{"compound": "In on P's site near the interface of Al2O3 on In-terminated InP(001)", "system": "1.1 Å into the InP from interface 2, the lower cation-terminated (001) face of InP against Al2O3, at a site bonded to 4 In", "method": "HSE06", "remark": "one site in one model; one charge is only metastable; includes a wider rearrangement of the stack; this method missed its lab check", "trap energy E_T − E_V for the -1/-2 transition, with respect to the InP valence band [eV]": 1.55, "(-1/-2) charge transition level below the CBM of InP [eV]": -0.23, "(-1/-2) charge transition level above the VBM of amorphous Al2O3 [eV]": 2.85, "energy from the -1/-2 transition level up to the amorphous Al2O3 CBM [eV]": 2.59}
{"compound": "interstitial H close to the interface of HfO2 on the In-terminated (001) surface of InP", "system": "0.5 Å into the amorphous HfO2 from interface 2, the lower cation-terminated (001) face of InP against HfO2, bonded to 1 H at charge +1, bonded to 1 Hf + 1 In at charge -1", "method": "HSE06", "remark": "one site in one model; one charge is only metastable; the defect moves or rebonds away from this site; a charge may be bound only by the small cell; this method missed its lab check", "trap energy E_T − E_V for the +1/0 transition, with respect to the InP valence band [eV]": 1.87, "(+1/0) charge transition level below the CBM of InP [eV]": -0.55, "(+1/0) charge transition level above the VBM of amorphous HfO2 [eV]": 3.42, "energy from the +1/0 transition level up to the amorphous HfO2 CBM [eV]": 2.14, "trap energy E_T − E_V for the 0/-1 transition, with respect to the InP valence band [eV]": 1.67, "(0/-1) charge transition level below the CBM of InP [eV]": -0.35}